DFT results

Compound & System & Method & Remark & Result \\
\hline
Al[MeC(NiPr)2](CH$_{3}$)$_{2}$ adsorbed on AlCo-terminated CoAl(110) & iPr-amd: N,N'-diisopropylacetamidinate & RPBE//rev-vdW-DF2 & the same calculation in rev-vdW-DF2 missed its lab check & chemisorption or physisorption energy (negative if bound) 1.24 eV; formation energy taking Al(s), CH$_{4}$(g), NH$_{3}$(g) and H$_{2}$(g) as the reference states 9.84 eV \\
bare RuAl(110) & C atom (bonded to 3 H and Al; one of 2 alike) of intact adsorbed AlHMe2, coverage 1.00 per nm² & r2SCAN ΔSCF on r2SCAN+rVV10 geometries & not checked against measurements; partly dissociated, with a bond stretched by over 18%; at best metastable, as a reacted form is lower & core-level C 1s binding-energy shift (relative to C bonded to 3 H and Al in gaseous AlHMe2, after adding the adsorbate-free surface's work function) -2.35 eV; initial-state part of the C 1s shift (relative to C bonded to 3 H and Al in gaseous AlHMe2, after adding the adsorbate-free surface's work function) -0.04 eV; final-state (screening) part of the C 1s shift (relative to C bonded to 3 H and Al in gaseous AlHMe2, after adding the adsorbate-free surface's work function) -2.31 eV \\
gaseous Zn(OiPr) & name: isopropoxozinc & ωB97X-D3(BJ) & - & vibrational zero-point energy 2.658 eV \\
aqueous species Cu(C$_{3}$H$_{5}$NO$_{2}$S)(H$_{2}$O)⁻ & T-shaped, singlet, ligand bound by 1 amine N and 1 thiol S; ligand, in any protonation state: L-cysteinate & B3LYP-D4/C-PCM with 12 explicit outer waters & - & mean copper–amine nitrogen bond length 2.057 Å; mean bond length from Cu to the ligand's thiol S 2.316 Å; mean Cu–O(aqua) distance 2.041 Å; hydrogen-bond number N$_{HB}$ (donor: solute, acceptor: outer waters) 3; no. of H-bonds accepted from outer H₂O 8 \\